Computed values

C₄H₇N₃O₃ (P2₁/c, no. 14) was studied in r²SCAN, where its r2SCAN gap without the coupling equals 4.09 eV.